p(2×2) asymmetric-dimer reconstruction of clean Si(100), C atom (bonded to 2 H and 2 C; 3.0 Å above the adsorbate-free surface's top heavy atom) of intact adsorbed BuSH, coverage 0.85 per nm²
functional: r2SCAN ΔSCF on r2SCAN+rVV10 geometries
remark: not checked against measurements
core-level C 1s binding-energy shift (relative to C bonded to 2 H and 2 C in gaseous BuSH, 1.52 and 1.53 Å from its heavy neighbours): -0.17 eV
initial-state part of the C 1s shift (relative to C bonded to 2 H and 2 C in gaseous BuSH, 1.52 and 1.53 Å from its heavy neighbours): 1.32 eV
final-state (screening) part of the C 1s shift (relative to C bonded to 2 H and 2 C in gaseous BuSH, 1.52 and 1.53 Å from its heavy neighbours): -1.49 eV

clean NiAl(110), C atom (bonded to O and Cr; one of 4 alike) of intact adsorbed Cr(CO)6, coverage 1.08 per nm²
functional: r2SCAN ΔSCF on r2SCAN+rVV10 geometries
remark: not checked against measurements; at best metastable, as a reacted form is lower
C 1s BE shift (adsorbate-free surface WF added, ref. C bound to O and Cr in Cr(CO)6 gas): -2.44 eV
initial-state part of the C 1s shift (relative to C bonded to O and Cr in gaseous Cr(CO)6, after adding the adsorbate-free surface's work function): 0.23 eV
final-state (screening) part of the C 1s shift (relative to C bonded to O and Cr in gaseous Cr(CO)6, after adding the adsorbate-free surface's work function): -2.67 eV

hydroxylated monoclinic HfO2(-111), with 2.3 terminal OH and 2.3 bridging OH per nm², C atom (bonded to 2 H and 2 C) of intact adsorbed (3-aminopropyl)triethoxysilane, coverage 0.76 per nm²
functional: HSE06 ΔSCF on r2SCAN+rVV10 geometries
remark: not checked against measurements; partly dissociated, with a bond stretched by over 18%; a bond of the surface opens
core-level C 1s binding-energy shift (relative to C bonded to 2 H and 2 C in gaseous APTES): -0.38 eV

(0001) surface of β-Si3N4 with NH2 and NH coverages of 6.0 and 6.0 nm⁻², C atom (in C5H5Ru; bonded to H, 2 C and Ru; one of 5 alike) of the adsorbed product of the step N-H* + RuCp2 → N-Ru(C5H5)* + CpH, coverage 0.67 per nm²
functional: HSE06 ΔSCF on r2SCAN+rVV10 geometries
remark: not checked against measurements; the product may have lower forms
core-level C 1s binding-energy shift (relative to C bonded to H, 2 C and Ru in gaseous RuCp2): -1.09 eV

Ir(111), with a quarter layer of O in fcc hollows (2×2), C atom (in C2H5Ga; bonded to 2 H, C and Ga) of reacted GaEt3 (split into C2H5Ga (on Ir and O), C2H5 (on O) and C2H5 (on Ir)), coverage 0.98 per nm²
functional: RPBE ΔSCF on r2SCAN+rVV10 geometries
remark: not checked against measurements; other products may be lower
core-level C 1s binding-energy shift (relative to C bonded to 2 H, C and Ga in gaseous GaEt3, after adding the adsorbate-free surface's work function): -0.39 eV

hydroxylated α-Al2O3(0001) (15.3 bridging OH/nm²), C atom (in C6H6N; bonded to N and 2 C) of the adsorbed product of the step OH* + aniline → NHPh* + H2O, coverage 0.73 per nm²
functional: r2SCAN ΔSCF on r2SCAN+rVV10 geometries
remark: not checked against measurements; the product may have lower forms
C 1s core-level shift relative to C bonded to N and 2 C in gas-phase aniline: -1.73 eV
initial-state part of the C 1s shift (relative to C bonded to N and 2 C in gaseous aniline): -0.58 eV
final-state (screening) part of the C 1s shift (relative to C bonded to N and 2 C in gaseous aniline): -1.15 eV

Ru(0001) with a quarter monolayer of atomic oxygen adsorbed at hcp hollows in a (2×2) arrangement, C atom (bonded to 2 H and 2 C; one of 2 alike) of intact adsorbed tricarbonyl(1,3-cyclohexadiene)ruthenium, coverage 0.99 per nm²
functional: r2SCAN ΔSCF on r2SCAN+rVV10 geometries
remark: not checked against measurements
core-level C 1s binding-energy shift (relative to C bonded to 2 H and 2 C in gaseous Ru(chd)(CO)3, after adding the adsorbate-free surface's work function): -0.71 eV
initial-state part of the C 1s shift (relative to C bonded to 2 H and 2 C in gaseous Ru(chd)(CO)3, after adding the adsorbate-free surface's work function): 0.78 eV
final-state (screening) part of the C 1s shift (relative to C bonded to 2 H and 2 C in gaseous Ru(chd)(CO)3, after adding the adsorbate-free surface's work function): -1.49 eV

SiO2/4H-SiC stack with (0001) and (000-1) interfaces, C atom (bonded to 1 N at 1.54 Å and 3 Si at 1.90 to 1.94 Å; bonded to the added N; 3.7 Å into the 4H-SiC from the interface at the Si face (0001) of 4H-SiC) at a C vacancy with 3 N in place of 3 Si beside it (charge -3; 3.8 Å into the 4H-SiC from the interface at the Si face (0001) of 4H-SiC) in a stack
functional: HSE06 ΔSCF
remark: atoms' shifts narrowly missed their lab check; one small model of the interface; includes a wider rearrangement of the stack; atoms move off their sites
defect-induced shift in the C 1s binding energy of the same atom: 0.37 eV